First-principles data

With DFT-HSE06, we obtain for a W_C center in C (Fd-3m) (charge +1, spin 1/2, about D2d symmetry, nucleus: C with 3 C at 1.50 to 1.52 Å and 1 W at 1.86 Å, 1.86 Å from the atom with the most spin, mean of 4 alike) a principal ¹³C hyperfine value (smallest in size) of -13.6 MHz, a principal ¹³C hyperfine value (middle in size) of -14.4 MHz, a principal ¹³C hyperfine value (largest in size) of -16.0 MHz and a core-polarization part of the isotropic ¹³C hyperfine coupling of 2.65 MHz. With DFT-HSE06, we obtain for Al on Si's site next to Mg on Si's site in 4H-SiC (P63mc) (4H polytype, charge -1, spin 1, on the hexagonal site of Si and the quasi-cubic site of Si, about Cs symmetry, nucleus: C with 3 Si at 1.85 to 1.86 Å and 1 Al at 1.99 Å, 3.01 Å from the atom with the most spin) a principal ¹³C hyperfine value (smallest in size) of 5.64 MHz, a principal ¹³C hyperfine value (middle in size) of 5.83 MHz, a principal ¹³C hyperfine value (largest in size) of 16.5 MHz and a core-polarization part of the isotropic ¹³C hyperfine coupling of -3.87 MHz.